Simulation summary

1. wurtzite AlN with Zn on 8.33% of the cation sites and Zr on 8.33% of the cation sites, (0001) film at -2% biaxial strain, one quasi-random Al40Zn4Zr4N48 cell: DFT (LDA) (remark: not checked against measurements) static dielectric tensor component ε$_{11}$ = ε$_{22}$ at constant strain (3 ∥ c) 8.99, static dielectric constant parallel to c at constant strain, ε$_∥$^S 11.61
2. amorphous In-Ga-Zn oxide (In:Ga:Zn = 1:1:4), In atom (bonded to 5 O; 3.87 Å from the defect) at interstitial H (charge +1; as a hydroxyl; nearest metals Ga at 2.5 Å, Zn at 2.5 Å, Zn at 2.5 Å, Zn at 2.6 Å and Zn at 2.9 Å): DFT-r2SCAN (remark: such values missed their lab check, which had only other elements; a learned potential made the glass) ¹¹⁵In quadrupolar coupling constant C_Q 247 MHz, η (EFG) 0.51
3. monoclinic hafnia, Si-for-Hf substitution adjacent to a C-for-O substitution, charge +3, spin 1/2, on the O site with 3 Hf at a mean 2.08 Å, about C1 symmetry, nucleus: Hf with 7 O at 2.04 to 2.42 Å, 3.2 Å from the atom with the most spin: DFT-HSE06 ∫(ρ↑ − ρ↓) dV over the atom's Voronoi cell 0.014 electrons, integrated s spin density inside the atomic PAW sphere 0.001 electrons, net p-electron spin within the atom's projector augmented-wave sphere 0.002 electrons, d-orbital spin population in the atom's PAW sphere 0.011 electrons
4. rhodium metal in Fm-3m, C atoms randomly occupying interstitial sites, N$_{defects}$/N$_{sites}$ = 2.9/100, static ions, directional average: r2SCAN + Kubo-Greenwood on PBEsol geometries (remark: not checked against measurements) electrical resistivity in the T → 0 limit 5.1 μΩ·cm, ratio of residual resistivity ρ$_0$ to defect content 1.8 μΩ cm per % of sites
5. Si$_{36}$N$_{22}$C$_{28}$H$_{54}$ model of a-SiCN:H at 39 at% H, reaction Si-H + H2O → Si-OH + H2 of one molecule with one Si-H bond, at one 1.5 Å bond picked for a low transition state, with the attacked Si bonded to 1 H, 1 N and 2 C, and the leaving H to 1 Si, with the molecule beside it, before it reacts: r2SCAN+rVV10 (remark: the glass is a bond-switching model) separation between the Si under attack and the departing H 1.50 Å, Si–O_mol distance at the attacked Si 4.11 Å, r(O_mol···H_transferred) 0.97 Å, r(H···H) between the transferring and leaving atoms 3.17 Å
6. InGaZnO$_4$ (amorphous), reaction In-O + H2O → In-OH + H-O of one molecule with one In-O bond, at one 2.09 Å bond picked as typical, with the attacked In bonded to 5 O, and the leaving O to 1 Ga, 1 Zn and 1 In at angles of 102° and 137° to the bond, in the product: r2SCAN+rVV10 (remark: a learned potential made the glass; other bonds change too; the attacked bond doesn't fully break; the search may have missed a lower form) q$_{Bader}$(attacked In) 1.95 e, Bader charge of the leaving oxygen -1.32 e, Bader charge of the oxygen from the molecule -1.30 e, Bader charge q(H) of the transferred atom 0.63 e
7. gaseous Si(OMe)2(OtBu), name: (tert-butoxo)dimethoxosilicon: ωB97M-V//ωB97X-D3(BJ) (remark: not checked against measurements) vertical ionisation energy (VIE) 7.25 eV, ionization energy (adiabatic) 5.68 eV, vertical EA 0.49 eV, AEA 1.51 eV, first VDE of the corresponding monoanion 2.30 eV
8. gas-phase DEA reaction InCl$_3$ + e⁻ → InCl$_2$ + Cl⁻: r2SCAN-D4//ωB97X-D3(BJ) (remark: not checked against measurements) 0 K thermochemical threshold energy 0.03 eV
9. near-interface oxygen vacancy in a-HfO$_2$/a-In$_2$O$_3$, 2.4 Å into the amorphous In2O3 from interface 1, total charge 0, reaction: the O vacancy + H2 → 2 H on its cations: DFT-r2SCAN (remark: one path at one site in one model; a route with other bond changes is lower; may include a change elsewhere in the stack; not checked against measurements) reverse barrier 0.98 eV
10. interstitial O in amorphous Ga-Zn oxide (Ga:Zn = 5:1), at a site where it rests at charge 0 as a peroxide ion, with O bonded to Ga at 1.84 Å, and O bonded to Ga at 1.87 Å, Ga at 1.93 Å, Fermi level at the conduction band minimum, against ½O2: DFT-r2SCAN (remark: a learned potential made the glass; not checked against measurements, and a related check on crystals missed; a single hole may be bound too weakly; one site in one model; a lower form of another sort isn't counted) formation energy in charge state -1 -0.03 eV
11. clean Si(100)-p(2×2) with buckled dimers, one impact of a neutral 25 eV He atom, θ = 0° from the surface normal, impact parameter b = 1.79 Å (Si, top layer) and 0.84 Å (Si, depth 1.4 Å), T$_{slab}$ = 0 K, depth = 0 at the topmost host atom, negative above: r2SCAN molecular dynamics (remark: one trajectory, not a mean) potential energy change at 0.4 fs 0.07 eV, potential energy change at 2.3 fs 0.27 eV, potential energy change at 4.1 fs 0.85 eV, potential energy change at 6.1 fs 2.07 eV, potential energy change at 8.1 fs 3.86 eV, potential energy change at 10.1 fs 7.06 eV
12. Heusler ScPd2Sn in Fm-3m, r2SCAN structure: r2SCAN + SOC ρλ at constant λ 14.1 ×10⁻¹⁶ Ω m²
13. Mo(110)-(2×1) with 0.5 ML of O in threefold hollow sites, Ru atom (in C8H8O2Ru; bonded to 4 C, and to O and 3 Mo of the surface) of reacted tricarbonyl(1,3-cyclohexadiene)ruthenium (split into C8H8O2Ru (on Mo and O) and CO (on Mo)), θ = 0.89 nm⁻²: PBEsol ΔSCF on r2SCAN+rVV10 geometries (remark: its lab check passed, but had no case like this; its calibration, in a metal, may not carry over; other products may be lower; less sure for a transition metal in a compound) Ru 3d5/2 BE (vs. E$_F$, one-point calibration to experiment) 280.15 eV
14. initially bare Ge(100), with buckled dimers (p(2×2)), after adsorbing 1.6 Cl per nm², 1.28 nm² cell: r2SCAN+rVV10 (remark: from a provisional projection) mean ICOHP of the intact Ge–Ge back bonds before modification, for surface Ge bonded to 1 Cl of the added atoms -4.86 eV, average back-bond ICOHP to Ge after surface modification (unbroken bonds, surface Ge with 1 added Cl) -4.91 eV
15. heavily phosphorus-doped 3C-SiC (F-43m, doping concentration 1.5×10²¹ cm⁻³, 3.12% C-site substitution), periodically repeated neutral dopants, lattice constants fixed at the undoped r2SCAN values, no SOC: TASK on r2SCAN geometries (remark: not checked against measurements) energy of the lowest split conduction-band-edge level in the doped crystal relative to the undoped edge -0.356 eV, unfolding weight of the lowest-energy CBM sublevel 33 %, dopant-induced shift of the second-lowest CBM sublevel -0.040 eV, spectral weight of the first excited sublevel of the split conduction band minimum (CBM) 66 %
16. O interstitial in a TiN(001)/amorphous Ta$_2$O$_5$/TiN(001) stack with 5.2 additional O per nm², at interface 2, 1.8 Å away from the last atomic plane of the electrode, 8.6×10¹³ cm⁻²: LAK (remark: one site in one model; includes another atom's leaving its site; only its sign was checked against measurements) electron barrier shift (positive for an increase in effective work function) -0.17 eV